Computed values

amorphous InGaZnO4 (cooled at 270 K/ps), In atom (with a share of the trapped electrons; neighbours O at 2.09, 2.16, 2.18 and 2.19 Å; nearest metal Ga at 2.88 Å; 1.9 Å from the defect) at an O vacancy (charge 0; the missing O was bonded to 2 In, 1 Ga and 1 Zn; nearest metals Ga at 1.6 Å, In at 1.9 Å, Zn at 2.0 Å, In at 2.3 Å and In at 3.6 Å) by LAK on r2SCAN geometries (remark: such values missed their lab check, which had only other elements; a learned potential made the glass) => quadrupole coupling constant C_Q of ¹¹⁵In 139 MHz, ηQ 0.83
quartz (silicon(IV) oxide) [P3₂21], oxygen self-interstitial adjacent to a hydrogen interstitial, net spin 0 μB at charge +1 and 1 μB at charge 0, in a metastable form at charge 0 by HISS (remark: a lower electronic state was found; such values missed their lab check) => vertical PL energy, conduction band electron captured by the defect at q = +1 0.31 eV, vertical excitation energy from the VBM to the defect level, initial charge state +1 8.66 eV